{"compound": "C_O with added H near the a-HfO2/a-InGaZn4O7 interface", "system": "at a depth of 6.2 Å in amorphous InGaZn4O7 from interface 1", "method": "HSE", "remark": "one site in one model; one charge is only metastable; the glass itself may hold the carrier; includes a wider rearrangement of the stack; an unsure charge correction; this method missed its lab check", "trap energy E_T − E_V for the +7/+5 transition, with respect to the a-InGaZn4O7 valence band [eV]": 3.18}